With HSE06 ΔSCF on r²SCAN+rVV10 geometries, we obtain for a surface Ga atom (bonded to 5 O; 1.7 Å below the adsorbate-free surface's top heavy atom) beside intact adsorbed HfCl4 on clean β-Ga$_{2}$O$_{3}$(010) surface (areal coverage of 0.73 per square nanometer) (remark: its lab check passed, but had no case like this; the surface is metastable, as it has a lower form; at best metastable, as a reacted form is lower; a bond of the surface opens) a XPS chemical shift of Ga 2p3/2 from the substrate component of 0.42 eV.
Calculations on a Ga atom (bonded to 3 N, and to O of the surface) of intact adsorbed Ga(NMe2)3 on amorphous InGaZnO4 with 6.9 OH per nm² (coverage 0.86 per nm²) with PBEsol ΔSCF on r²SCAN+rVV10 geometries (remark: not checked against measurements; one small patch, and a learned potential made the glass; the surface is metastable, as it has a lower form; a bond of the surface opens) yield a core-level Ga 2p3/2 binding-energy shift (relative to Ga bonded to 3 N in gaseous Ga(NMe2)3) of -0.65 eV.